Computed values

## BaMgAsBr (P4/nmm), biaxial ε_∥ = +1%, (110) plane
PET-OMAD-S (machine-learned potential) results
mean atomic volume: 28.9 Å^3/atom

## MoRu3Si4 (R3)
PBEsol results
electronic density of states near the Fermi level (within about 0.2 eV): 0.617 states/eV per atom
Voigt–Reuss–Hill shear modulus: 104.0 GPa
Young's modulus (Voigt–Reuss–Hill average): 271.5 GPa
elastic constant C11: 396.7 GPa
elastic constant C12: 156.4 GPa
elastic constant C13: 137.5 GPa

## Ti6PtAu (Pm-3)
r2SCAN results
electron-phonon coupling parameter: 0.429
average distance an electron travels between collisions at 300 K: 2.836 nm

## Cs3TeO4F (P-43m)
HLE16 results
computed E_g: 3.86 eV

## InGa4As5 (I-4m2)
r²SCAN+D4 results
remark: doubtful
static ε_r: 14.0

## KNaCdS2 (P2/c)
r2SCAN results
remark: without LO-TO splitting
highest Γ-point phonon frequency: 332 cm-1

## V5Ir (Cmmm)
vdW-DF2 results
electronic density of states near the Fermi level (within about 0.2 eV): 0.809 states/eV per atom

## BeAg2GeTe3Se (P1), biaxial ε_∥ = +3%, (001) plane
DD-RSH-CAM results
computed E_g: 1.36 eV

## CsCaP (P4/nmm), at a pressure of 4 GPa
PBEsol results
mean atomic volume: 29.5 Å^3/atom

## GaAl4N5 (I4/m), at 16 GPa
r2SCAN results
a: 6.333 Å
unit cell dimension c: 4.002 Å
mass per unit volume: 5.124 g/cm3
mean nearest-neighbor separation: 1.974 Å
shortest Ga–neighbor distance in the first coordination shell: 2.001 Å
maximum first-shell bond length around gallium: 2.045 Å

## LaPt2Zn3 (P6/mmm)
PBEsol results
bulk modulus K: 128 GPa

## MnNi2 (Fd-3m)
PBEsol results
remark: not the ground state
net magnetic moment μ: 1.63 Bohr magnetons per atom